First-principles data

| Crystal | Space group | Method | Energy separation ΔE to the next valence band [eV] |
|---|---|---|---|
| orthorhombic calcium titanium oxide (CaTiO3) | Cmcm | r2SCAN | 0.14 |
| monoclinic Na2CaGe6O14 | C2 | r2SCAN | 0.01 |